r²SCAN predicts that a gold dopant on a tin site (site 2 of 4) in Pb2Sn4Se5Te (#156) (1 in 12) has a lattice constant a of 4.412 Å, a lattice constant c of 21.28 Å, a mean distance from the doped site to its 6 nearest neighbours of 3.081 Å and a change in volume per atom of 0.797 %.
HSE predicts that a (0 0 1) slab of AuSbS2 (#2) (11.9 Å film) has a calculated band gap of 1.92 eV.